Calculated properties

HSEsol gives ordered Si0.5Ge0.5O2 in P2_1 a theoretical E_g of 6.33 eV.